According to r²SCAN ΔSCF on r²SCAN+rVV10 geometries, a C atom (in a molecule with no bond to the surface; bonded to O and Co; one of 6 alike) of intact adsorbed dicobalt hexacarbonyl tert-butylacetylene on β-Si3N4(0001) with 6.0 NH2 and 6.0 NH per nm² (coverage 0.67 per nm²) (remark: not checked against measurements; less sure, as electrons probably drifted into a level that the hole pulls down) has a core-level C 1s binding-energy shift (relative to C bonded to O and Co in gaseous CCTBA, a mean over 6 such atoms) of -0.98 eV and a final-state (screening) part of the C 1s shift (relative to C bonded to O and Co in gaseous CCTBA, a mean over 6 such atoms) of -0.74 eV.

According to ωB97X-D3(BJ), an intermediate of the gas-phase protolysis Ti(N(CH3)2)2Cl2 + N2H4 → Ti(N(CH3)2)2(NH2NH)Cl + HCl (singlet, whose only reacting bonds are the old H-N and the new Ti-N) has a H–Cl distance (bond formed in the reaction) of 2.01 Å and a H–Cl Mayer BO (bond made in the reaction) of 0.26.

At the r²SCAN+rVV10 level, the band of the antisymmetric C-H stretch of CH3 bonded to Si (4 modes per cell) at the reacting site after the step O-H* + SiMe3(OMe) → O-SiMe2(OMe)* + CH4 on SiO2(101) (α-cristobalite, 4.9 single silanols/nm²) (1.6 nm² supercell) (remark: the product may have lower forms) shows an average bond length for the stretching mode of 1.094 Å and a longitudinal Cartesian force constant between the bonded atoms of 30.2 eV/Å².

According to r²SCAN+rVV10, the band of the C-H stretch of CH3 bonded to Si and W (mixed with the antisymmetric C-H stretch of CH3 bonded to N; the higher in wavenumber of 2 such; 2 modes per cell) at the reacting site after the step SiMe3(NMe2) → SiMe3* + NMe2* on clean (110) surface of tungsten (1.1 nm² supercell) (remark: the product may have lower forms) has an average bond length for the stretching mode of 1.094 Å, a longitudinal Cartesian force constant between the bonded atoms of 30.2 eV/Å² and a participation of the named motion in the band of 76 %.

At the LAK on r²SCAN geometries level, an O atom (bonded to 3 Ga; 3.73 Å from the defect) at interstitial H (charge -1; as a hydroxyl; nearest metals Ga at 2.3 Å, Ga at 2.5 Å, Ga at 2.5 Å, Ga at 2.9 Å and In at 3.3 Å) in amorphous indium gallium zinc oxide with an atomic ratio of In:Ga:Zn = 1:4:1 (remark: such values missed their lab check; a learned potential made the glass; metals trap two of the electrons, and in HSE06 such forms are almost never as stable as charge +1; includes a lasting rearrangement of the glass) shows a C_Q(¹⁷O) of 5.13 MHz.

At the DFT-HSE06 level, F on O's site next to In on Hf's site in monoclinic HfO2 (P21/c) (charge -1, spin 1/2, on the O site with 3 Hf at a mean 2.08 Å, about C1 symmetry, nucleus: O with 3 Hf at 2.11 to 2.20 Å and 1 In at 2.29 Å, 2.29 Å from the atom with the most spin) (remark: this charge is never the stable one) shows an oxygen-17 hyperfine interaction tensor eigenvalue closest to zero of -41.0 MHz, a principal component of A(¹⁷O) with the second-largest magnitude of -41.3 MHz, a ¹⁷O A-tensor eigenvalue of largest magnitude of -50.6 MHz and an A_iso^core(¹⁷O) of 1.56 MHz.

At the DFT-HSE06 level, the Ge_Al-H_i complex in wurtzite aluminium nitride (P63mc) (charge +1, spin 1/2, about Cs symmetry, nucleus: N with 4 Al at 1.89 to 1.93 Å and 1 H at 2.10 Å, 2.1 Å from the atom with the most spin) (remark: this charge is never the stable one) shows an isotropic hyperfine parameter A_iso of ¹⁴N of 13.6 MHz, an axial part b of the ¹⁴N hyperfine interaction (A∥ = a_iso + 2b) of 3.78 MHz, a ¹⁴N nuclear quadrupole coupling constant of 0.24 MHz, an asymmetry parameter of the electric-field-gradient (EFG) tensor of 0.21, a spin density integrated over the atom's Voronoi cell of 0.068 electrons and a s-orbital spin population in the atom's PAW sphere of 0.005 electrons.

At the optB88-vdW//rev-vdW-DF2 level, CH3CH(CH3)OH* decomposition to CH3CH(CH3)O* and H* on the (111) face of rhodium carrying 1.9 acetylacetonate groups per square nanometer (1.57 nm² cell, acac: acetylacetonate) (remark: the same calculation in rev-vdW-DF2 missed its lab check on clean surfaces' barriers; the barrier may be too high, as the path starts above the reactants' lowest state) shows an activation energy from the adsorbed reactant of 1.15 eV.